Simulation summary

| Crystal | Symmetry | Method | Mean atomic volume [Å^3/atom] |
|---|---|---|---|
| TiRuO4 | P21/c | DFT (r2SCAN) | 10.5 |
| Lu3HfCu4Sn4 | P-43m | DFT (r2SCAN) | 20.7 |
| YMg4Zr4 | I4/mmm | DFT (r2SCAN) | 23.9 |
| CoAl5Te3O18 | P42nm | DFT (r2SCAN) | 9.6 |